sapphire (aluminum(III) oxide), complex formed by Y at the Al position and Y at the Al position (YAl–YAl), charge +1, spin 1/2, about C1 symmetry, nucleus: Y with 8 O at 2.07 to 3.00 Å, part of the defect, 4.12 Å from the atom with the most spin / HSE06 (remark: the isotropic part lacks core polarization) / yttrium-89 principal hyperfine coupling closest to zero -7.12 MHz / intermediate-magnitude principal component of A(⁸⁹Y) -7.21 MHz / ⁸⁹Y hyperfine A-tensor eigenvalue of largest magnitude -20.2 MHz